DFT results

hydroxylated (0001) surface of α-Al$_{2}$O$_{3}$ at a bridging OH coverage of 15.3 nm⁻², band of the C-C stretch of CH2 bonded to two C (mixed with the bend of CH bonded to two C and Ru; one mode per cell) at the reacting site after the step Ru(chd)(CO)3 → Ru(chd)(CO)2* + CO (chd = 1,3-cyclohexadiene), 1.4 nm² cell by r2SCAN+rVV10 (remark: such values missed their lab check in r2SCAN+rVV10; the product may have lower forms) -> harmonic wavenumber 890 cm^-1
amorphous In-Zn-O with In:Zn = 1:2, O atom (bonded to 2 In and 2 Zn at 2.04 to 2.19 Å), defect-free, quenched sample 4 by r2SCAN (remark: such values missed their lab check; a learned potential made the glass) -> C_Q (e²qQ/h) of ¹⁷O 3.20 MHz, asymmetry η$_{Q}$ of the quadrupole coupling tensor 0.03
amorphous SiO$_{2}$ with 4.1 Si-CH$_{3}$ groups/nm², C atom (in a molecule with no bond to the surface; bonded to H and 2 C; one of 5 alike) of intact adsorbed aniline, coverage 0.69 per nm² by HSE06 ΔSCF on r2SCAN+rVV10 geometries (remark: not checked against measurements; one small patch, and a learned potential made the glass) -> C 1s binding energy shift referenced to the C bonded to H and 2 C in gas-phase C6H5NH2, average of 5 such atoms -1.23 eV
decomposition of adsorbed Ir(CH$_{2}$CHCH$_{2}$)(CO)$_{3}$ to adsorbed Ir(CH$_{2}$CHCH$_{2}$)(CO)$_{2}$ and adsorbed CO on Ir(111) with 7.4 preadsorbed O atoms per nm², 1.61 nm² cell by harmonic transition-state theory on rev-vdW-DF2 (remark: this method missed its lab check on clean surfaces' barriers; may be too fast, as any rise to the separated fragments isn't counted) -> log10 of the reactive sticking coefficient at 300 °C, neglecting site blocking by the layer 0.0
amorphous In-Ga-O with In:Ga = 2:1, O atom (bonded to 2 In and 1 Ga at 1.81 to 2.17 Å), defect-free, quenched sample 5 by HSE06 on r2SCAN geometries (remark: such values missed their lab check; a learned potential made the glass) -> C_Q (e²qQ/h) of ¹⁷O 3.28 MHz
pristine MgO(100), etch step COF2(g) → COF (on 1 Mg and 1 O) + F (on 2 Mg), with the surface's Mg-O parted (COF2 breaking its C-F bond), 1.41 nm² cell by r2SCAN+rVV10 (remark: the product is barely a minimum; charges from the smooth valence density) -> Σq_Bader (gas-derived atoms, products adsorbed) -0.43 e
4H-SiC, Cl-P pair ($\mathrm{Cl_{C}}$–$\mathrm{P_{Si}}$), in its lowest form at each charge by HSE06 (remark: a charge isn't stable at this strain; not checked against measurements) -> thermodynamic transition level ε(+1/0) relative to the valence band maximum under +2% biaxial strain in the (001) plane 2.304 eV
5-atom In cluster on the bare, p(2×2)-reconstructed Si(100) surface with buckled dimers, unreacted with the surface by r2SCAN+rVV10 (remark: this method missed its lab check; the flat form isn't level) -> relative energy of the upright or heaped isomer with respect to the flat-lying isomer 0.16 eV
o-HfO$_{2}$ (space group Pca2$_{1}$, no. 29), La-vacancy pair ($\mathrm{La_{Hf}}$–$\mathrm{V_{O}}$), charge 0, spin 1/2, on the O site with 3 Hf at a mean 2.10 Å, about C1 symmetry, nucleus: Hf with 6 O at 2.04 to 2.20 Å, with the most spin by DD-PBE0 on HSE06 geometries (remark: hardly checked against measurements for such a metal; the electron may be partly the host's own; the orbital term is left out, and may be large; the isotropic part lacks core polarization) -> A$_{iso}$(¹⁷⁷Hf) 164 MHz, ¹⁷⁷Hf dipolar HFC A$_{dip}$ (A∥ = A$_{iso}$ + 2A_dip) 12.2 MHz
β-Si$_{3}$N$_{4}$, substitutional Os on the Si site ($\mathrm{Os_{Si}}$), charge +2, spin 1, about Cs symmetry, nucleus: Si with 4 N at 1.71 to 1.80 Å, 3.26 Å from the atom with the most spin, mean of 2 alike by DD-PBE0 on HSE06 geometries (remark: the ground state is unsure; the isotropic part lacks core polarization) -> Si-29 contact hyperfine constant -5.13 MHz, ²⁹Si dipolar hyperfine coupling T (A∥ = a$_{iso}$ + 2T) -1.17 MHz
S diffusion along the coincidence interface of Cu(001) with TiN(001), matched at 13:9 surface cells, rotated by 33.7°, TiN strained by 1.5% and 1.5% by PBEsol (remark: the same calculation in r2SCAN missed its lab check; an idealized interface) -> energy difference between substitutional S and the most stable state of S there 0.01 eV, energy difference between the substitutional S–vacancy pair on Cu sites and the most stable state of S there 0.00 eV, excess energy of interstitial or interstitialcy S over the most favorable S state there 0.22 eV
reaction Rh(CH2CHCHCH2)(Cp)* → Rh(CH2CHCCH2)(Cp)* + H* on Rh(211) precovered with 7.9 NH per nm², 1.78 nm² cell by RPBE//rev-vdW-DF2 (remark: it binds differently on the clean surface) -> transition-state energy relative to that on the clean surface, both referenced to the gas phase 2.78 eV
amorphous HfO2 on amorphous SiO2, O atom (bonded to 1 O at 1.45 Å, 1 Si at 1.75 Å and 1 Hf at 2.33 Å; bonded to the added O; 1.7 Å into the amorphous SiO2 from the interface) at interstitial O (charge 0; 2.2 Å into the amorphous SiO2 from the interface) in a stack by r2SCAN ΔSCF on HSE06 geometries (remark: atoms' shifts narrowly missed their lab check; one small model of the interface; a final state kept from drawing electrons into an empty level) -> defect-induced shift in the O 1s binding energy of the same atom 1.49 eV
amorphous In-Zn-O with In:Zn = 1:3, In atom (bonded to 5 O; 3.45 Å from the defect) at an O vacancy with one H 2.5 Å away (charge -1; as H on metal; the missing O was bonded to 1 In and 3 Zn; the metals nearest to the vacant site are Zn at 1.5 Å, Zn at 1.7 Å, In at 2.1 Å, Zn at 2.1 Å and Zn at 3.1 Å) by HSE06 on r2SCAN geometries (remark: such values missed their lab check, which had only other elements; a learned potential made the glass; it may ionize in a larger cell; metals trap two of the electrons, and in HSE06 such forms are almost never as stable as charge +1) -> ¹¹⁵In quadrupole coupling C_Q (eQV_zz/h) 210 MHz
non-crystalline TiSi$_{2}$O$_{6}$, one CH4 molecule, at one cell's bottleneck, in a ring of 4 Ti, 4 Si and 8 O atoms, centred 1.79 Å from the nearest atom of the undisturbed glass, closest contact H to O 2.20 Å by PBE0-D3(BJ) on r2SCAN+rVV10 geometries (remark: not checked against measurements; a learned potential made the glass; bonds of the glass change) -> permeation barrier (highest point on the lowest-barrier path through the glass, relative to the free gas) 1.79 eV, diffusion energy barrier ΔE$_{diff}$ (top of the easiest pathway through the glass, with the lowest-energy site as zero) 2.15 eV
O vacancy in the near-interface region of amorphous SiO$_{2}$ on a single MoS$_{2}$ layer, 8.0 Å into the amorphous SiO2 from interface 1, total charge 0, reaction: Si-Si + a free H atom → Si• + H-Si, or a bridge of H by RPBE (remark: one path at one site in one model; may include a change elsewhere in the stack; the start is hardly a minimum; not checked against measurements) -> initial-state energy referenced to the neutral site and a free hydrogen atom 0.29 eV
the gas-phase dissociative electron attachment e⁻ + ScCl2(NMe2) → ScCl2⁻ + NMe2 by ωB97M-V//ωB97X-D3(BJ) (remark: not checked against measurements) -> thermochemical threshold at 0 K 2.25 eV
Si3N4 on the polar faces of Al0.25Ga0.75N, Al atom (bonded to 4 N at 1.80 to 1.95 Å; 3.7 Å from the defect's centre; 1.4 Å into the Al0.25Ga0.75N from the interface at the N face (000-1) of Al0.25Ga0.75N) at interstitial H (charge -1; 4.6 Å into the Al0.25Ga0.75N from the interface at the N face (000-1) of Al0.25Ga0.75N) in a stack by HSE06 ΔSCF (remark: atoms' shifts narrowly missed their lab check; one small model of the interface; the frozen core made Al's shifts 12% off in test molecules) -> defect-induced shift in the Al 2p binding energy of the same atom -0.57 eV
amorphous Ga-Zn-O with Ga:Zn = 1:5, H atom (neighbours Ga at 1.59 Å (which has 3 O), Zn at 1.96 Å (4 O); nearest O at 2.42 and 2.55 Å) at an O vacancy holding one H (charge -1; as H on metal; the missing O was bonded to 1 Ga and 3 Zn; nearest metals Ga at 1.7 Å, Zn at 1.8 Å, Zn at 2.3 Å, Zn at 2.6 Å and Zn at 3.1 Å) by HSE06 on r2SCAN geometries (remark: such values missed their lab check, which had only other elements; a learned potential made the glass; it may ionize in a larger cell; metals trap two of the electrons, and in HSE06 such forms are almost never as stable as charge +1) -> quadrupolar coupling C_Q(²H) 0.077 MHz, asymmetry η$_{Q}$ of the quadrupole coupling tensor 0.09
amorphous mixed oxide of indium, gallium and zinc in the atomic proportions 10:1:1, O atom (bonded to 3 In and 1 Zn; 3.42 Å from the defect) at an O vacancy (charge 0; the missing O was bonded to 3 In; nearest metals In at 2.1 Å, In at 2.2 Å, In at 2.8 Å, In at 3.6 Å and In at 3.6 Å) by LAK on r2SCAN geometries (remark: such values missed their lab check; a learned potential made the glass; it may ionize in a larger cell; includes a lasting rearrangement of the glass) -> C_Q (e²qQ/h) of ¹⁷O 2.63 MHz
wurtzite AlN with As on 8.33% of the anion sites, stress-free, Al48N44As4 cell, uniform polarization reversal through the layered hexagonal structure by HSE06 on r2SCAN+rVV10 geometries -> calculated band gap (at the transition state) 2.79 eV
zinc-blende InP (space group F-43m), Ta on In's site, net spin 0 μB at charge +2 and 1 μB at charge +1 by HISS -> mass-weighted displacement ΔQ between charge states +2 and +1 1.60 amu^½ Å, max. atomic displacement, +2/+1 0.05 Å
the gas-phase ligand exchange SiH2I2 + Al(N(CH3)2)3 → SiH2IN(CH3)2 + Al(N(CH3)2)2I by ωB97X-D3(BJ) -> singlet TS entropy relative to isolated reactants (T = 298 K, p = 1 bar) -182.3 J/(mol K), zero-point energy correction to the activation enthalpy from separated reactants (singlet pathway) 2.1 kJ/mol
bare W(110), surface W atom (bonded to 10 W, and to C and In of the adsorbate; level with the adsorbate-free surface's top heavy atom) beside the adsorbed product of the step InMe3 → InMe2* + Me*, coverage 0.88 per nm² by r2SCAN+rVV10 (remark: the product may have lower forms) -> shortest W–W bond length 2.71 Å, largest bonded W–W distance 3.16 Å, W–C bond length to the adsorbate 2.30 Å, W–In bond length to the adsorbate 3.33 Å